formula	space group	functional	result
Pd6In	R-3	mBEEF	density of states within about 0.2 eV of the Fermi level 0.838 states/eV per atom
AgGeInSe4	I-4, tetragonal	r2SCAN	volume 26.7 Å³ per atom